Computed values

trigonal RaCoTeO6 (P312, no. 149), neutral interstitial Ra (Ra_i), 27-atom supercell, referenced to the pure elements; mBEEF (remark: doubtful: it includes the strain energy of another functional's geometry); formation energy -3.28 eV
spinel Sc2ZnO4, Ga at the Zn position (Ga_Zn), on 1 of 4 sublattice sites; optPBE-vdW; substitution energy 0.99 eV
monoclinic Hf2ZrS4Te2 (C2/m, no. 12), freestanding sheet, thickness 1 layer; HSE12s+SOC; electron affinity 4.85 eV
Sr3Al2SnGe (Imm2); GGA-PBEsol; volume 29.2 Å³ per atom
cubic Mg3AuN (Pm-3m, no. 221), Se at the N position (Se_N), on 1 of 8 sublattice sites; SevenNet-0 (machine-learned potential); substitution energy 0.77 eV
double perovskite Sr2YTaO6(010) slab, film thickness 8.8 Å; HSE06 hybrid DFT; electron affinity 1.65 eV
tetragonal Fe8Al (I4/mmm, no. 139), Pt at the Fe position (Pt_Fe) (next to 1 Al and 13 Fe), on 1 of 24 sublattice sites; HSE06 hybrid DFT (remark: doubtful: it includes the strain energy of another functional's geometry); substitution energy -1.24 eV
tetragonal Na2H4AlO4Cl (P4/nmm, no. 129), neutral missing Na atom (v_Na), 48-atom supercell; GGA-PBEsol; calculated widest gap near the Fermi level 4.553 eV; calculated gap between filled and empty levels 0.000 eV
orthorhombic BaO2 (Cmce, no. 64), S at the O position (S_O) (site 1 of 2), on 1 of 16 sublattice sites; r2SCAN meta-GGA; lattice constant a 13.70 Å; lattice constant b 8.133 Å; lattice constant c 7.954 Å; mean distance from the doped site to its nearest neighbour 1.690 Å; change in volume per atom 4.476 %
tetragonal Ba3In2O5Se (P4/mmm, no. 123), Bi at the Se position (Bi_Se), on 1 of 4 sublattice sites; SevenNet-l3i5 (machine-learned potential); substitution energy 2.58 eV
hexagonal TiNi7 (P-6m2, no. 187), neutral missing Ni atom (v_Ni) (site 1 of 3), 24-atom supercell; PBEsol+DMFT; largest lasting moment of a d shell in the paramagnet 0.260 μB; largest instantaneous moment of a d shell 1.622 μB
monoclinic ordered SiS0.5Se1.5 (Cm, no. 8); HSE06+D3; calculated widest gap near the Fermi level 3.204 eV; calculated gap between filled and empty levels 3.204 eV
RhNi3 (Pm-3m), (111) surface, 6.2 Å film; HSEsol; net magnetic moment 1.03 μB per atom
monoclinic Cr2MnZnF8 (C2/m, no. 12); HISS (remark: not the ground state); largest spin moment on one atom 4.437 μB
orthorhombic Ca3Ag6SnSi5 (Fmm2, no. 42); r2SCAN meta-GGA; formation energy -0.29 eV per atom
orthorhombic Zr4C3O (Cmmm, no. 65), neutral H interstitial (H_i), 32-atom supercell; r2SCAN meta-GGA; density of states within about 0.4 eV of the Fermi level 0.239 states/eV per atom
Hf3Zr3RuS (P1); GGA-PBEsol; density of states within about 0.4 eV of the Fermi level 0.700 states/eV per atom; energy of mixing from Zr6RuS and Hf6RuS in the P-1 structure 4.976 meV/atom
RhCuAl2 (Fm-3m), neutral Cu-on-Al antisite, 32-atom cell; GGA-PBEsol; density of states within about 0.4 eV of the Fermi level 0.369 states/eV per atom
rhombohedral Co3Ga2Al2 (R-3m, no. 166); PBEsol+DMFT; largest lasting moment of a d shell in the paramagnet 0.198 μB; largest instantaneous moment of a d shell 1.340 μB; mass enhancement of the quasiparticles 1.390
ScIrAl2, (001)-oriented slab, ≈14-Å-thick layer with the outermost Al substituted by Ga, indices in the ordered crystal's lattice basis; HLE17; density of states within about 0.2 eV of the Fermi level 0.597 states/eV per atom
Tl6SI4 (P4/mnc); N12-SX; calculated widest gap near the Fermi level 2.442 eV; calculated gap between filled and empty levels 2.442 eV [observed: band gap = 2.1 eV]
SnS (P4/nmm), (001) surface, 5.7 Å film; HISS+SOC (remark: doubtful: it includes the strain energy of another functional's geometry); surface energy -0.08 J/m²
imiterite (Ag2HgS2) (P21/c), (010) surface, 3.9 Å film; r2SCAN meta-GGA; electron affinity 3.93 eV
ScAsTe (P4/nmm), (100) surface, 7.8 Å film; GGA-PBEsol; work function 4.79 eV